Relaxed structures from a DFT study of Ru(Me-amd)2(CO)2 adsorbed on Ru(0001)

They can include metastable forms and reference structures, such as a clean host or a free molecule. Learned potentials proposed many of the starting structures, and made any amorphous part.

A slab (C10H18N4O2Ru101), relaxed in rev-vdW-DF2 with the first 50 atoms held:
135
Lattice="13.5531 0 0 -6.7765 11.7373 0 0 0 27.5" pbc="T T F"
Ru 0 1.565 6
Ru 2.711 1.565 6
Ru 5.421 1.565 6
Ru 8.132 1.565 6
Ru 10.842 1.565 6
Ru -1.355 3.912 6
Ru 1.355 3.912 6
Ru 4.066 3.912 6
Ru 6.777 3.912 6
Ru 9.487 3.912 6
Ru -2.711 6.26 6
Ru 0 6.26 6
Ru 2.711 6.26 6
Ru 5.421 6.26 6
Ru 8.132 6.26 6
Ru -4.066 8.607 6
Ru -1.355 8.607 6
Ru 1.355 8.607 6
Ru 4.066 8.607 6
Ru 6.776 8.607 6
Ru -5.421 10.955 6
Ru -2.711 10.955 6
Ru 0 10.955 6
Ru 2.711 10.955 6
Ru 5.421 10.955 6
Ru 1.355 0.782 8.138
Ru 4.066 0.782 8.138
Ru 6.777 0.782 8.138
Ru 9.487 0.782 8.138
Ru 12.198 0.782 8.138
Ru 0 3.13 8.138
Ru 2.711 3.13 8.138
Ru 5.421 3.13 8.138
Ru 8.132 3.13 8.138
Ru 10.843 3.13 8.138
Ru -1.355 5.477 8.138
Ru 1.355 5.477 8.138
Ru 4.066 5.477 8.138
Ru 6.777 5.477 8.138
Ru 9.487 5.477 8.138
Ru -2.711 7.825 8.138
Ru 0 7.825 8.138
Ru 2.711 7.825 8.138
Ru 5.421 7.825 8.138
Ru 8.132 7.825 8.138
Ru -4.066 10.172 8.138
Ru -1.355 10.172 8.138
Ru 1.355 10.172 8.138
Ru 4.066 10.172 8.138
Ru 6.777 10.172 8.138
Ru 0.002 1.571 10.275
Ru 2.71 1.566 10.278
Ru 5.425 1.568 10.277
Ru 8.134 1.564 10.285
Ru 10.839 1.559 10.275
Ru -1.357 3.919 10.278
Ru 1.354 3.917 10.275
Ru 4.069 3.916 10.277
Ru 6.779 3.912 10.269
Ru 9.481 3.913 10.274
Ru -2.71 6.264 10.272
Ru -0.002 6.257 10.27
Ru 2.707 6.256 10.271
Ru 5.426 6.261 10.271
Ru 8.135 6.266 10.274
Ru -4.065 8.608 10.27
Ru -1.359 8.592 10.267
Ru 1.357 8.609 10.275
Ru 4.068 8.608 10.255
Ru 6.777 8.61 10.274
Ru -5.424 10.951 10.291
Ru -2.724 10.963 10.271
Ru -0.002 10.971 10.272
Ru 2.686 10.954 10.27
Ru 5.424 10.964 10.265
Ru 1.367 0.796 12.339
Ru 4.042 0.795 12.33
Ru 12.232 0.825 12.322
Ru 0.007 3.141 12.338
Ru 2.708 3.139 12.338
Ru 5.409 3.16 12.326
Ru 8.138 3.174 12.326
Ru 10.854 3.159 12.326
Ru -1.363 5.479 12.343
Ru 1.352 5.459 12.333
Ru 4.078 5.45 12.328
Ru 6.784 5.479 12.342
Ru 9.487 5.483 12.344
Ru -2.734 7.81 12.334
Ru 5.451 7.791 12.312
Ru 8.148 7.821 12.338
Ru -4.07 10.171 12.337
Ru -1.403 10.18 12.296
Ru 6.801 0.812 12.409
Ru 9.483 0.798 12.398
Ru 0.014 7.829 12.383
Ru 2.739 7.817 12.373
Ru 1.298 10.108 12.392
Ru 4.13 10.179 12.373
Ru 6.802 10.183 12.365
N 0.506 8.986 14.174
H -1.286 10.217 14.274
C 4.736 10.159 14.282
N 7.042 0.939 14.518
N 2.686 8.117 14.479
N 9.394 0.73 14.561
H 4.952 0.746 14.668
H 11.482 1.02 14.677
H 4.606 7.332 14.784
Ru 2.772 10.266 14.768
C -0.646 9.544 14.903
O 5.795 10.067 14.857
H 10.527 2.477 15.052
C 1.504 8.525 15.069
C 8.177 1.049 15.179
C 5.786 1.171 15.249
C 10.572 1.379 15.182
H 3.283 6.261 15.306
C 3.622 7.311 15.277
H -1.309 8.752 15.283
H 5.587 2.251 15.36
H -0.313 10.204 15.722
H 5.78 0.691 16.24
H 10.681 1.134 16.25
H 0.528 6.991 16.177
H 3.75 7.704 16.296
C 1.062 7.937 16.386
H 8.652 2.641 16.513
C 8.23 1.623 16.572
C 3.095 10.346 16.596
H 0.386 8.598 16.936
H 7.244 1.707 17.032
H 1.911 7.717 17.038
H 8.875 1.035 17.236
O 3.326 10.389 17.741
